DFT results

At the PET-MAD-S 1.6+D3(BJ) (machine-learned potential) level, Sr₃AsSb (Pmmn, No. 59) shows a compression modulus of 36 GPa.